| crystal | space group | system | functional | remark | result |
|---|---|---|---|---|---|
| ordered HgGe0.5Si0.5As2 | I-4, No. 82 | +2% axial strain along [001] at fixed cross-section | PBEsol+D3 | - | energy difference ΔE with respect to the unstrained lattice 2.485 meV per atom; longitudinal stress in uniaxial tension (+) or compression (−) 1.743 GPa |
| ordered Co2Hf0.5Ti0.5Si2 | Cmmm, No. 65 | - | DFT-PBEsol | without LO-TO splitting | top zone-centre optical mode 549 1/cm |
| CuPN2 | I-42d, No. 122 | -2.4% biaxial strain parallel to (110), zero out-of-plane strain | DFT-r2SCAN | - | min. optical phonon freq. at Γ (imag. as negative) 118.6 1/cm; direction-averaged optical dielectric constant 6.050; orientationally averaged refractive index in the long-wavelength limit 2.460 |
| LiZn2GaO4 | I-42m, No. 121 | - | DFT-PBEsol | - | calculated bandgap energy 1.76 eV |
| Sr2TeBr2 | R-3m, No. 166 | uniaxially strained by +1.5% along [0001] | rVV10 | without LO-TO splitting | top zone-centre optical mode 157 1/cm |
| Li2SiS3 | Cc, No. 9 | - | DFT-r2SCAN | - | formation energy from the elements -1.23 eV per atom |
| RbY2InS4 | P-6m2, No. 187 | - | BEEF-vdW | - | min. optical phonon freq. at Γ (imag. as negative) 33.83 1/cm |
| Rh2NiSb | I4/mmm, No. 139 | - | WC | - | electronic density of states near the Fermi level (within about 0.2 eV) 1.187 states/eV per atom; average electron speed at the Fermi level 2.547 10⁵ m/s; spin polarization ratio near the Fermi energy -28.92 %; maximum local spin moment 0.241 Bohr magnetons |
| AgZn2I5 | P1, No. 1 | pressurized to 3 GPa | DFT-PBEsol | - | atomic volume 30.0 Å³/atom |
| LaMoN3 | Ama2 | - | SCAN+rVV10 | - | atomic volume 16.1 Å³/atom |
| Cu2MgGeTe4 | I-42m | - | DFT-r2SCAN | - | calculated bandgap energy 0.36 eV |
| TaMnIr2 | P4/mmm, No. 123 | - | DFT-r2SCAN | doubtful: it relaxed to a cell whose proportions differ from the given one's by over 8% | electronic density of states near the Fermi level (within about 0.4 eV) 0.578 states/eV per atom; spin polarization ratio near the Fermi energy -19.57 %; maximum local spin moment 3.681 Bohr magnetons |